{"compound": "orthorhombic CaIn2O4 (calcium indium oxide)", "space_group": "Cmcm", "system": "(100)-plane biaxial strain: +1.5%", "method": "DFT-PBEsol", "energy relative to the unstrained cell [meV/atom]": 5.372, "mean in-plane stress, positive in tension [GPa]": 4.480}
{"compound": "tetragonal CaCuO2 (calcium copper oxide)", "space_group": "P4/mmm", "system": "[110] axis strained uniaxially by -1.5%", "method": "PET-MAD-S 1.6 (machine-learned potential)", "energy relative to the unstrained cell [meV/atom]": 2.814, "uniaxial stress, positive in tension [GPa]": -5.161}
{"compound": "Ni2Cu2Al", "space_group": "I4/mmm", "system": "-2% biaxial strain in the (001) plane", "method": "PET-OMat-S (machine-learned potential)", "energy relative to the unstrained cell [meV/atom]": 0.042, "mean in-plane stress, positive in tension [GPa]": -0.060}
{"compound": "LaRh2B2O", "space_group": "I4/mmm", "system": "+1.5% shear strain between [110] and [001]", "method": "PET-MAD-S 1.6 (machine-learned potential)", "energy relative to the unstrained cell [meV/atom]": 0.711, "shear stress [GPa]": 1.226}
{"compound": "monoclinic CsLiSnBr4Cl2", "space_group": "C2", "system": "(001)-plane biaxial strain: -3%", "method": "PET-MAD-S 1.6 (machine-learned potential)", "energy relative to the unstrained cell [meV/atom]": 5.493, "mean in-plane stress, positive in tension [GPa]": -0.873}
{"compound": "tetragonal Ti4RuPd intermetallic", "space_group": "P4/mmm", "system": "(001)-plane biaxial strain: -1%", "method": "PET-MAD-S 1.6 (machine-learned potential)", "energy relative to the unstrained cell [meV/atom]": 1.458, "mean in-plane stress, positive in tension [GPa]": -1.423}
{"compound": "rhombohedral MgCd4S5 (magnesium cadmium sulfide)", "space_group": "R3m", "system": "(11-20)-plane biaxial strain: -3.6%", "method": "DFT-PBEsol", "energy relative to the unstrained cell [meV/atom]": 16.83, "mean in-plane stress, positive in tension [GPa]": -3.012}
{"compound": "tetragonal NaLiIn2Te4 (sodium lithium indium telluride)", "space_group": "I-4", "system": "+1.5% shear, axes [001] and [100]", "method": "PET-OMAD-S (machine-learned potential)", "energy relative to the unstrained cell [meV/atom]": 0.233, "shear stress [GPa]": 0.128}